Task: estimate the r²SCAN result for a (110) film of PdSn4 (approx. thickness 8 Å, Pb instead of the outermost Sn).
Answer: density of states within about 0.2 eV of the Fermi level 0.424 states/eV per atom

Task: estimate the GGA-PBEsol result for the In2GaAl2As5(11-20) surface in R3m (6.2 Å slab).
Answer: ionization potential 5.15 eV

Task: estimate the GGA-PBE result for a Bi-on-Hf substitution in a sheet of HfSSe (with 8.33% bismuth).
Answer: height between the outermost atoms 3.129 Å, mean distance from the doped site to its 6 nearest neighbours 2.845 Å and change in area per atom 1.238 %

Task: estimate the SevenNet-l3i5 (machine-learned potential) result for neutral Bi on the Mg site in CaMg2Bi2 in P-3m1 (30-atom supercell, referenced to the pure elements).
Answer: formation energy 1.52 eV

Q: What does GGA-PBEsol give for Ag3Al4 in R3m?
A: The computed band gap is 0.00 eV.

Q: What does GGA-PBE give for KRbCu2Cl3Br3 in Cm (remark: doubtful: it includes the strain energy of another functional's geometry)?
A: The formation energy is -1.01 eV/atom.

Task: estimate the PBE+D3(BJ) result for Sn4S5Se3 in P3m1.
Answer: lowest optical phonon at the zone centre (negative if imaginary) 64.96 cm⁻¹

Task: estimate the r²SCAN result for the CoPtGeSi(1 0 0) surface in Pmn2_1 (5.2 Å slab).
Answer: computed band gap 0.00 eV

Task: estimate the GGA-PBEsol result for an In-on-Sn substitution (4-fold site) in SnCSi in P3m1 (on 1 of 8 sublattice sites).
Answer: substitution energy 0.18 eV

Task: estimate the GFN1-xTB (tight binding) result for SiGe5C4 in Cm (remark: doubtful: it relaxed to a cell whose proportions differ from the given one's by over 8%).
Answer: density of states within about 0.4 eV of the Fermi level 0.167 states/eV per atom, highest zone-centre vibration of the computed cell 1004 cm⁻¹ and energy of mixing from Si3C2 and Ge3C2 in the Cm structure 59.66 meV/atom

Task: estimate the PW91 result for the B1 hafnium monocarbide(1 1 0) surface (11.5 Å slab) (remark: doubtful: it includes the strain energy of another functional's geometry).
Answer: surface energy 3.59 J/m2
Experiment gives HfC (phase not stated) a mean surface energy of 2.13 J/m² (1723 K, multiphase equilibrium).

Task: estimate the GGA-PBEsol result for Zr2N in P42/mnm.
Answer: volume 15.7 Å³/atom

Task: estimate the rigid-ion Morse (force field) result for Li4SiO4 in Cmcm.
Answer: bulk modulus 120 GPa

Q: What does r²SCAN give for a neutral vacancy on the Ga sublattice (site 1 of 3) in InGaP2 in Cm (36-atom supercell, referenced to the pure elements) (remark: doubtful: it includes the strain energy of another functional's geometry)?
A: The formation energy is 4.68 eV.

Task: estimate the r²SCANh result for a sheet of GeSb2Se2Te2 in R3m (1 layer thick).
Answer: computed smallest direct gap 0.935 eV

Q: What does RPBE give for a (11-20) film of AgAl3 (about 10 Å thick, with Zn for the outermost Ag)?
A: The computed band gap is 0.00 eV.